Compound  Space group  Case  Functional  Remark  E_f [eV]
Pt5S2Se6Te2  Cm, No. 8  neutral Pt monovacancy (next to 4 Se and 2 Te), 30-atom cell, chemical potentials of the pure elements  OFR2  doubtful: it includes the strain energy of another functional's geometry  2.74
Li2WF6  P-31m  neutral H interstitial, 27-atom cell, from the pure elements  r²SCAN  -  2.20
CoMnNbHf  F-43m, No. 216  neutral Hf monovacancy, 32-atom cell, chemical potentials of the pure elements  r²SCAN  doubtful: it includes the strain energy of another functional's geometry  3.88
Ga2CaO4  Fd-3m, No. 227  neutral Ga monovacancy, 28-atom cell, chemical potentials of the pure elements  MACE-MPA-0 (machine-learned potential)  -  7.91